First-principles data

r²SCAN0 predicts that LaBiAl2O6 (P4/nbm) (remark: doubtful: it includes the strain energy of another functional's geometry) has an energy difference ΔE with respect to the I-42m ordered configuration of 5.563 meV per atom.